DFT (PBEsol) gives the band of the antisymmetric C-H stretch of CH3 bonded to O (6 modes per cell) at the reacting site after the step Si-H* + Hf(OMe)4 → Si-Hf(OMe)3* + MeOH on Si(100)-(2×1), with one H on each dimer atom (1.2 nm² cell) (remark: the product may have lower forms) a harmonic wavenumber (intensity-weighted mean) of 2982 cm-1.
transition-state theory with Eckart tunneling on r2SCAN-D4//ωB97X-D3(BJ) gives the gas-phase protolysis Al(CH3CH(CH3)O)(CH3)2 + HBr → Al(CH3CH(CH3)O)(CH3)Br + CH4 (remark: the same calculation in ωB97M-V missed its lab check on rates) a log10 of the rate constant in cm³ molecule⁻¹ s⁻¹ (100 °C, high-pressure limit) of -12.8, a log10 of the rate constant in cm³ molecule⁻¹ s⁻¹ (200 °C, high-pressure limit) of -12.9, a log10 of the rate constant in cm³ molecule⁻¹ s⁻¹ (300 °C, high-pressure limit) of -13.0 and a log10 of the rate constant in cm³ molecule⁻¹ s⁻¹ (400 °C, high-pressure limit) of -13.1.
transition-state theory on r2SCAN+rVV10 predicts that the etch step NF3(g) → 2 F (each on 1 Sn) + NF (on 1 O) (NF3 breaking its N-F bond) on bare (110) surface of rutile SnO2 (computational cell spanning 1.29 nm² in the surface plane) (remark: not checked against measurements; sensitive to the slab's thickness) has a log10 of the rate of crossing the barrier in s⁻¹ (from the gas at 1 Torr, per free site, 600 °C) of 4.0, a log10 of the rate constant of crossing the barrier in s⁻¹ (from the adsorbed state, 25 °C) of 10.8, a log10 of the rate constant of crossing the barrier in s⁻¹ (from the adsorbed state, 250 °C) of 11.4 and a log10 of the rate constant of crossing the barrier in s⁻¹ (from the adsorbed state, 600 °C) of 11.7.
rev-vdW-DF2 gives the reaction Co(tmeda)Cl* + Al(C2H5)3Cl* → Co(tmeda)(C2H5)Cl* + Al(C2H5)2Cl* on Al/Co-terminated CoAl(110) (tmeda: tetramethylethylenediamine) (remark: this method puts whole depositions too far uphill; the program warned about an electronic state) a reaction energy (each species adsorbed separately) of 0.30 eV.
transition-state theory on r2SCAN+rVV10 predicts that the ligand transfer O* + TiF4 → O-TiF3* + F*, which hands F to a top Zr atom (originally bonded to 6 O) on adsorbate-free m-ZrO2(-111) (simulation cell with a 1.33 nm² cross-section parallel to the surface) (remark: not checked against measurements) has a log10 of the rate constant of crossing the barrier in s⁻¹ (from the adsorbed state, 150 °C) of 9.6, a log10 of the rate constant of crossing the barrier in s⁻¹ (from the adsorbed state, 250 °C) of 10.4 and a log10 of the rate constant of crossing the barrier in s⁻¹ (from the adsorbed state, 350 °C) of 10.9.
r2SCAN+rVV10 gives a free-standing (100) film of 6 cation layers cut from polar orthorhombic (Pca21) HfO2 (polar axis c, with 1 HCl taken up on each face per 25 Å² cell) (remark: not checked against measurements; the bare film is only metastable; sensitive to the arrangement of H) a change in ionisation energy from the bare film (from the bulk band edge, mean of both faces) of 0.45 eV.
HSE06 hybrid DFT predicts that Cl on C's site next to interstitial N in 4H-SiC (P63mc) (4H polytype, charge -1, spin 1/2, on the hexagonal site of C, about Cs symmetry, nucleus: C with 4 Si at 1.86 to 1.90 Å, 2.91 Å from the atom with the most spin, mean of 2 alike) has an isotropic ¹³C hyperfine coupling a of 20.0 MHz, an axial ¹³C hyperfine coupling b (A∥ = a + 2b) of 1.63 MHz, a net spin on the atom (in its Voronoi cell) of 0.029 electrons, a net s spin on the atom (in its PAW sphere) of 0.003 electrons and a net p spin on the atom (in its PAW sphere) of 0.004 electrons.
r2SCAN meta-GGA predicts that 2 F added to a regular As-As bond near the interface of Al2O3 on the As-terminated (001) face of In0.5Ga0.5As (1.2 Å beneath the top (001) surface of In0.5Ga0.5As, As-terminated, in contact with Al2O3, interface 1) (remark: one site in one model; the passivant doesn't stay bonded at the defect; includes a wider rearrangement of the stack; not checked against measurements) has a binding energy (positive if bound) relative to 2 free F atoms (charge +1 before and after) of 9.41 eV.
DD-PBE0 on HSE06 geometries gives the Fe-Sc pair (FeGa–ScGa) in wurtzite GaN (charge 0, spin 5/2, about C1 symmetry, nucleus: Ga with 4 N at 1.94 to 1.95 Å, 3.16 Å from the atom with the most spin, mean of 2 alike) a quadrupole coupling eQVzz/h of ⁶⁹Ga of 2.73 MHz and a net spin on the atom (in its Voronoi cell) of 0.010 electrons.
RPBE gives substitutional Mo at the Σ5(210)[001] symmetric tilt grain boundary in fcc Cu (GB doped with 1 Mo per 0.14 nm², tension along z (GB normal) at 0 K, εxx = εyy = 0, 30-site bicrystal, min. width 3.6 Å, inter-GB distance 12 Å, εzz referred to the undoped bicrystal length, σzz > 0 for tension) (remark: not fully relaxed) a normal stress (at 30% strain) of 11.2 GPa.
r2SCAN+rVV10 gives substitutional In on the Si site in freestanding WSi2N4 monolayer (remark: depends on the cell's size; not checked against measurements) a formation energy when neutral (from solid In and diamond-structure Si) of 4.17 eV.
LAK on r2SCAN geometries gives an O atom (bonded to 3 In; to 4 In without the defect; 2.64 Å from the defect) at an O vacancy (charge +2; the missing O was bonded to 4 In; nearest metals In at 2.3 Å, In at 2.5 Å, In at 2.5 Å, In at 3.1 Å and In at 3.6 Å) in non-crystalline In–Ga–Zn oxide with [In]:[Ga]:[Zn] = 10:1:1 (remark: such values missed their lab check; a learned potential made the glass; the sign means little, as η is near 1) a quadrupole coupling C_Q of ¹⁷O of -3.63 MHz.
binary-encounter-Bethe (BEB) theory on Hartree-Fock orbitals with an ωB97M-V threshold gives gaseous Co(MeCp)(C4H6) (name: (butadiene)(methylcyclopentadienyl)cobalt) (remark: not checked against measurements; its ionization threshold is unsure) a total electron-impact ionization cross section at 50 eV of 23.1 Å², a total electron-impact ionization cross section at 70 eV of 25.0 Å², a total electron-impact ionization cross section at 100 eV of 25.0 Å², a total electron-impact ionization cross section at 200 eV of 20.7 Å², a total electron-impact ionization cross section at 500 eV of 12.7 Å² and a total electron-impact ionization cross section at 1000 eV of 7.82 Å².
PBEsol ΔSCF on HSE06 geometries gives a Hf atom (bonded to 6 O at 1.98 to 2.15 Å; 2.5 Å from the defect's centre; 1.2 Å into the amorphous HfO2 from the interface) at an O vacancy with added H (charge +3; 1.0 Å into the amorphous HfO2 from the interface) in a stack of all-amorphous HfO2-on-InGaZn4O7 stack (remark: atoms' shifts narrowly missed their lab check; one small model of the interface; includes a wider rearrangement of the stack; atoms move off their sites; the passivant doesn't stay bonded at the defect; the frozen core made Hf's shifts 21% too large in test molecules) a core-level Hf 4f binding-energy shift (relative to the mean line inside the amorphous HfO2 without the defect) of 0.14 eV, an initial-state part of the Hf 4f shift (relative to the mean line inside the amorphous HfO2 without the defect) of 0.09 eV and a final-state (screening) part of the Hf 4f shift (relative to the mean line inside the amorphous HfO2 without the defect) of 0.05 eV.
r2SCAN ΔSCF on r2SCAN+rVV10 geometries predicts that an In atom (in C2H6In; bonded to 2 C, and to 2 N of the surface) of the adsorbed product of the step N-H* + InMe3 → N-InMe2* + CH4 on (111) surface of TiN with a full NH overlayer where the next nitrogen layer would lie (θ = 1.08 nm⁻²) (remark: not checked against measurements; an idealized termination; the product may have lower forms; the hole is probably overscreened in this small cell) has a core-level In 3d5/2 binding-energy shift (relative to In bonded to 3 C in gaseous InMe3, after adding the adsorbate-free surface's work function) of -3.31 eV and a final-state (screening) part of the In 3d5/2 shift (relative to In bonded to 3 C in gaseous InMe3, after adding the adsorbate-free surface's work function) of -2.22 eV.
PBE0-D3(BJ)/SMD//B3LYP-D4 predicts that neutral Si–N bond hydrolysis in SiF3–NHCH3 (SiCN cluster model) in water (microsolvated by 3 additional waters, in pure water, associative channel) (remark: this method missed its lab check; in ωB97M-V/SMD it lies below a neighboring minimum, so is no barrier from that side) has a Gibbs energy of the first transition state relative to the separated reactants (Si-O forms, 25 °C) of 26.0 kJ/mol and a Gibbs energy of the third transition state relative to the separated reactants (2 H transfers, 25 °C) of 8.5 kJ/mol.
r2SCAN+rVV10//rev-vdW-DF2 gives the reaction Al(dmap)(CH3)* → Al(dmap)* + CH3* on Al/Cu-terminated η2-CuAl(001) (axes b < c < a) (dmap: 1-dimethylamino-2-propoxide) (remark: this method puts whole depositions too far uphill) a reaction energy (each species adsorbed separately) of -0.10 eV.
r2SCAN-D4//ωB97X-D3(BJ) gives the gas-phase reaction WF6 + Si(OOH)(OSiH3)3 → W(OOSi(OSiH3)3)F5 + HF (second reactant: a molecular model of a hydroperoxide; surface modeled: silica) (remark: not checked against measurements; the new group bends back onto the metal, which a surface may not allow) a reaction enthalpy at 298 K of 6.9 kJ/mol.
harmonic transition-state theory on RPBE//rev-vdW-DF2 predicts that dissociation of adsorbed Si2Cl6 into SiCl2SiCl3* and Cl* on Si-terminated NiSi2(111) bearing 5.2 CH2CHCH2 per nm² (1.15 nm² of surface per periodic cell) (remark: the surface itself rearranges; the layer has a lower arrangement that the search missed; the search may have missed a lower arrangement of the layer; the barrier may be too low, as DFT didn't follow the whole path; may be too fast, as any rise to the separated fragments isn't counted; the reactant is unbound in this method, so this means little) has a log10 of the forward rate constant in s⁻¹ (200 °C) of -21.5, a log10 of the forward rate constant in s⁻¹ (300 °C) of -15.5 and a log10 of the forward rate constant in s⁻¹ (400 °C) of -11.2.
RPBE//rev-vdW-DF2 gives the reaction Al(CH3CH(CH2)CH3)2(Cp)* → Al(CH3CH(CH2)CH3)(Cp)* + CH3CH(CH2)CH3* on Al/Ru-terminated RuAl(110) (remark: an adsorbate's ring lies on the surface, and has nearly left its metal; the barrier may be too low, as DFT didn't follow the whole path) an activation barrier from the adsorbed reactant of 0.54 eV.
r2SCAN+rVV10//rev-vdW-DF2 predicts that cyclo[CH(SiH3)CHCHCHCH] adsorbed on Si-terminated Mo5Si3(110) (remark: the same calculation in rev-vdW-DF2 missed its lab check on binding energies; some starts fell apart, so it may be short-lived) has a harmonic free energy of adsorption at 10 Pa (200 °C) of -0.49 eV, a harmonic free energy of adsorption at 10 Pa (300 °C) of -0.17 eV and a harmonic free energy of adsorption at 10 Pa (400 °C) of 0.14 eV.
RPBE on r2SCAN geometries gives vacancy-assisted Ni migration in VN (P-6m2, No. 187) (substitutional on the N site, paired with V_N) (remark: the same calculation in r2SCAN missed its lab check; a lower path may be missing) an activation energy of diffusion at a fixed vacancy concentration of 2.10 eV.
r2SCAN ΔSCF on HSE06 geometries predicts that an O atom (bonded to 1 Zn at 1.95 Å and 2 In at 2.01 to 2.06 Å; 5.6 Å from the defect's centre; 4.5 Å into the amorphous InGaZnO4 from the other interface) at an O vacancy (charge 0; 6.3 Å into the amorphous InGaZnO4 from the interface) in a stack of all-amorphous HfO2-on-InGaZnO4 stack (remark: atoms' shifts narrowly missed their lab check; one small model of the interface; includes a wider rearrangement of the stack) has a core-level O 1s binding-energy shift (relative to the mean line inside the amorphous InGaZnO4 without the defect) of -0.82 eV.
optB88-vdW//rev-vdW-DF2 predicts that the dissociation of adsorbed SiCl2OCH3 to adsorbed CH3O and SiCl2 on Si-terminated HfSi(210) (lattice constants b < c < a) (remark: the same calculation in rev-vdW-DF2 missed its lab check) has an activation barrier from the adsorbed reactant of 0.60 eV.
optB86b-vdW on r2SCAN geometries predicts that a Bi substitutional on Sc (BiSc) in ScAl (Pm-3m, No. 221) (remark: not checked against measurements; may not be converged with the cell's size) has a solution energy (against bulk Bi and bulk Sc) of 2.23 eV.
harmonic transition-state theory on rev-vdW-DF2 predicts that SiH4* → SiH3* + H* on Ni/Si-terminated NiSi(111) with 8.6 preadsorbed CO per nm² (1.16 nm² of surface per periodic cell) (remark: this method missed its lab check on clean surfaces' barriers; the surface itself rearranges; the layer rearranges into a higher form than its reference, and a lower one may exist; the barrier may be too low, as DFT didn't follow the whole path) has a log10 of the forward rate constant in s⁻¹ (200 °C) of -0.8, a log10 of the forward rate constant in s⁻¹ (300 °C) of 1.3, a log10 of the forward rate constant in s⁻¹ (400 °C) of 2.8, a log10 of the backward rate constant in s⁻¹ (300 °C, per site at unit coverages) of -1.5 and a log10 of the reaction probability per collision from the gas (300 °C, if the layer doesn't block it) of -10.8.
DD-PBE0 on r2SCAN geometries gives an extra Mn atom in amorphous Al2O3 (charge +2, Fermi level at mid-gap, mean over cells' lowest sites) (remark: not checked against measurements; a learned potential made the glass; the glass settled further in some cells) a solution energy (against a free Mn atom) of -4.04 eV.
HISS + transition-state theory with r2SCAN prefactors predicts that amorphous indium silicon zinc oxide (In:Si:Zn = 3:1:2 in atomic ratio) with interstitial hydrogen (N = 145 atoms, sample 3) (remark: a learned potential made the glass; the activation energy is too high, to judge by measurements on In-Ga-Zn oxides) has an activation energy of the defect's diffusivity (charge +1, 100 to 400 °C) of 1.14 eV and a log10 of the diffusivity's Arrhenius prefactor in cm²/s (charge +1, 100 to 400 °C) of -2.0.
RPBE on r2SCAN geometries predicts that K in solid solution in NiAl (Pm-3m, No. 221) (Δμi ≤ 0 and vacancy E_f ≥ 0 as the only bounds on the rich limits, no limits from other compounds) (remark: the same calculation in r2SCAN missed its lab check; may not be converged with the cell's size; this route is in doubt) has an equilibrium activation energy of diffusion by Ni vacancies, from its most stable site (Ni-rich) of 5.15 eV and an equilibrium activation energy of diffusion by Ni vacancies, from its most stable site (Al-rich) of 2.20 eV.
r2SCAN-D4//ωB97X-D3(BJ) gives an intermediate of the gas-phase ligand exchange Rh(MeCp)(chd) + Al(CH3)3 → Rh(CH3)(chd) + Al(MeCp)(CH3)2 (singlet, with both the old and the new bonds; chd: 1,3-cyclohexadiene) (remark: not checked against measurements) an enthalpy at 298 K relative to the separated reactants of 17.1 kJ/mol.
PBE0-D3(BJ)/SMD//B3LYP-D4 gives the aqueous oxidation of the Si-Ge bond of Si(GeH3)(OH)2-GeH3 (a cluster model of SiGe) by H2O2 (4 further explicit waters, etchant at 1 mol/L, multistep oxidation) (remark: this method missed its lab check; ωB97M-V's barriers for Ge and SiGe are far above those from measured etch rates) a Gibbs energy barrier at 25 °C (largest rise from the reactants or any minimum reached first) of 64.8 kJ/mol and a log10 of the Eyring rate per bond in s⁻¹ (25 °C, 1 mol/L of etchant) of 1.4.
rev-vdW-DF2 predicts that the decomposition of surface-bound CHCHCCHCHCHCC to surface-bound CHCHCCCHCHCC and hydrogen adatom on Rh(100) (remark: this method missed its lab check; a much lower path may exist) has an activation barrier from the adsorbed reactant of 1.15 eV.